DFT results

| Formula | Space group | System | Method | Result |
|---|---|---|---|---|
| AgPdY₂ | Fm3̄m | - | r²SCAN | CIE L* 72; a* value -1; b* (CIELAB color) 21; CIELAB chroma 21 |
| Al₁₅Ni₃Ge₄ | Im3̄m | - | r²SCAN | intensity reflection coefficient at 450 nm 64 %; intensity reflection coefficient at 550 nm 63 %; intensity reflection coefficient at 633 nm 65 %; intensity reflection coefficient at 650 nm 64 % |
| Bi₄AlBa₄ | P4₂/nmc | - | r2SCAN+rVV10 | ħω_p 1.73 eV; vF,rms 2.84 ×10⁵ m/s; figure of merit ρ0λ 48.1 ×10⁻¹⁶ Ω m²; smallest intraband plasma frequency 1.66 eV; highest plasma frequency ωp in any direction 1.77 eV; ρ0λ along the best axis 46.2 ×10⁻¹⁶ Ω m² |
| GaHCl₂ | C2/c | - | r2SCAN+rVV10 | mean atoms-in-molecules (AIM) charge on Ga 1.46 e; mean atoms-in-molecules (AIM) charge on H -0.27 e; mean atoms-in-molecules (AIM) charge on Cl -0.60 e |
| La₂Ge₃ | P1̄ | - | r²SCAN | ⟨V_Bader⟩(La) 23.6 Å³; ⟨V_Bader⟩(Ge) 26.3 Å³ |
| ZnAuSr | Pnma | - | r²SCAN | Fermi-level density of states g(EF) in the presence of SOC 0.56 per eV per atom |
| Al₃CoY₃ | C2/m | - | r²SCAN | formation energy per atom -0.4 eV/atom |
| YPbF₇ | P2₁ | - | r²SCAN | zz component of the Pb electric-field-gradient tensor in its principal axis system -5.36 ×10²¹ V/m²; (Vxx − Vyy)/Vzz at the Pb site 0.69; zz component of the Y electric-field-gradient tensor in its principal axis system 4.84 ×10²¹ V/m²; (Vxx − Vyy)/Vzz at the Y site 0.30 |
| Ta2NbRh9 | P4/mmm | - | r²SCAN | dip position in the reflection spectrum 520 nm; reflectivity at the dip 59 % |
| NaAuBr4 | P21/c | - | r2SCAN+rVV10 shifted to the HSE06 gap | computed absorption onset relative to the band gap 0.22 eV; direct absorption onset at α = 10 μm⁻¹ 2.59 eV; direct optical absorption coefficient α at λ = 589 nm 0.16 per μm; ideal solar cell efficiency η (thickness L = 0.5 μm, direct absorption) 16.9 % |
| TaMnO₄ | C2/m | - | r2SCAN+U | Mn-site μ_spin magnitude (incl. SOC) 3.25 μB |
| AlRb₂H₂F₃ | Cmmm | - | r²SCAN | mean atoms-in-molecules (AIM) charge on Rb 0.88 e; mean atoms-in-molecules (AIM) charge on Al 2.54 e; mean atoms-in-molecules (AIM) charge on H -0.78 e; mean atoms-in-molecules (AIM) charge on F -0.92 e |
| C₁₆H₆CuN₈ | P1̄ | - | r2SCAN+rVV10 | mean atoms-in-molecules (AIM) charge on Cu 0.98 e; mean atoms-in-molecules (AIM) charge on C 0.55 e; mean atoms-in-molecules (AIM) charge on N -1.31 e; mean atoms-in-molecules (AIM) charge on H 0.12 e |
| Al₄CaBa | P3̄m1 | - | r²SCAN | magnitude of the Ca quadrupole coupling constant 0.431 MHz; position of the highest-frequency peak in the calcium NQR spectrum 0.092 MHz |
| PbFe₂P₄O₁₄ | P1̄ | - | r2SCAN+U | zz component of the Pb electric-field-gradient tensor in its principal axis system 22.7 ×10²¹ V/m²; (Vxx − Vyy)/Vzz at the Pb site 0.64 |
| Sc2AgS | Cmcm | - | r²SCAN | CIE L* 73; a* value 10; b* (CIELAB color) 11; CIELAB chroma 14 |
| ScCoPtGa | F-43m | - | r²SCAN | mean atoms-in-molecules (AIM) charge on Sc 1.57 e; mean atoms-in-molecules (AIM) charge on Co -0.20 e; mean atoms-in-molecules (AIM) charge on Pt -1.64 e; mean atoms-in-molecules (AIM) charge on Ga 0.26 e |
| InZnAuSc | F4̄3m | 197Au Mössbauer spectrum | r²SCAN | quadrupole splitting (QS) at the Au site 0.00 mm/s |
| C₁₄H₈F₁₆I₂N₂ | P1̄ | - | r2SCAN+rVV10 shifted to the HSE06 gap | RI at 589 nm (vibration direction 40° from a) 1.54; refractive index n for 589 nm light polarised at 21° to the c axis 1.55; index of refraction at 30° to the b-axis for a wavelength of 589 nm 1.74 |
| Pd₆HfTe | P4/mmm | - | r²SCAN | ⟨ε2^inter⟩ (800–2500 nm) 28 |
| AcFePuO6 | P312 | - | r2SCAN+U | formation energy per atom -2.8 eV/atom |
| zircon-type thulium vanadate | - | - | r²SCAN | magnitude of the O quadrupole coupling constant 1.20 MHz; position of the highest-frequency peak in the oxygen NQR spectrum 0.329 MHz |
| C16H32In2N4 | P-1 | - | r2SCAN+rVV10 shifted to the HSE06 gap | refractive index in the long-wavelength limit 1.69; ion-clamped dielectric constant 2.86; 589 nm refractive index 1.72; long-wavelength Δn 0.135; Δn(589 nm) 0.145; Abbe number 35 |
| Bi₅Mg₇ | C2/m | - | r2SCAN+rVV10 | real part of the relative permittivity at 633 nm 16; imaginary part of the relative permittivity at 633 nm 8.4 |